Computed values

NCCN(a) → 2 CN(a) over Mo(321) | harmonic transition-state theory on optB88-vdW//rev-vdW-DF2 (remark: the same calculation in rev-vdW-DF2 missed its lab check on barriers) | 200 °C forward rate constant, log10(k/s⁻¹) 12.8 | 300 °C forward rate constant, log10(k/s⁻¹) 12.9 | 400 °C forward rate constant, log10(k/s⁻¹) 12.9 | log10 of the reverse rate coefficient in s⁻¹ per surface site at 300 °C, for unit coverages of the reacting species -0.1
reaction RuO(EtCp)* → Ru(EtCp)* + O* on Ru(0001) | harmonic transition-state theory on RPBE//rev-vdW-DF2 | 200 °C forward rate constant, log10(k/s⁻¹) 11.5 | 300 °C forward rate constant, log10(k/s⁻¹) 11.7 | 400 °C forward rate constant, log10(k/s⁻¹) 11.9 | log10 of the reverse rate coefficient in s⁻¹ per surface site at 300 °C, for unit coverages of the reacting species 5.6